DFT results

Task: estimate the LAK result for RuNi$_{2}$Si$_{6}$ (space group #164) (+2.4% (0001) biaxial strain).
Answer: computed band gap E$_{g}$ 0.0 eV

Task: estimate the r2SCAN result for Ge$_{3}$Si (space group #115) (remark: doubtful: it includes the strain energy of another functional's geometry).
Answer: E$_{f}$ 0.0 eV atom⁻¹

Task: estimate the PBEsol result for Sn$_{5}$Ge$_{3}$ (space group #215) (+2.4% equibiaxial strain in (001), other strain components zero).
Answer: average distance from each atom to its closest neighbor 2.724 Å, shortest Sn–neighbor distance in the first coordination shell 2.710 Å and distance from tin to the furthest atom in its first coordination sphere 2.821 Å

Q: What does PBE+D3(BJ) give for Zr$_{2}$WMoS$_{8}$ (space group #6) (+1% (001) biaxial strain)?
A: The distance from zirconium to the furthest atom in its first coordination sphere is 2.611 Å and the ε$_{⊥}$ (normal to the (001) plane) is -0.503 %.

Q: What does r2SCAN give for MgZn$_{3}$O$_{4}$ (space group #25)?
A: The cell volume per atom is 12 Å³ per atom.

Task: estimate the RPBE result for MoCoZn$_{2}$ (space group #123) (+6.75% shear, axes [001] and [110]).
Answer: net magnetic moment μ 0.4 μ_B/atom

Task: estimate the r2SCAN result for ZrWSn2Se4S4 (space group C2/m) (+0.75% biaxial strain in the (100) plane).
Answer: distance from zirconium to the furthest atom in its first coordination sphere 2.700 Å and ε$_{⊥}$ (normal to the (100) plane) -0.604 %

Q: What does PBE give for SnSb (space group P4/mmm) (remark: without LO-TO splitting)?
A: The highest phonon wavenumber at q = 0 (without LO–TO splitting) is 116 1/cm.

Task: estimate the PBE result for La2MoFeSi2 (space group P-4m2).
Answer: DOS near E$_{F}$ (about ±0.2 eV) 1.139 states/eV per atom, near-E$_{F}$ spin polarization -23.25 % and largest single-site spin moment (m$_{max}$) 2.120 Bohr magnetons

Q: What does GFN1-xTB (tight binding) give for niobium disulfide (space group #166)?
A: The cell volume per atom is 16 Å³ per atom.

Q: What does LDA give for SnSc2Te4 (space group R-3m)?
A: The cell volume per atom is 29 Å³ per atom.

Q: What does HSE06@PBE give for Li$_{4}$TeSeO$_{8}$ (space group #38) (+3% (001) biaxial strain)?
A: The computed band gap E$_{g}$ is 4.4 eV.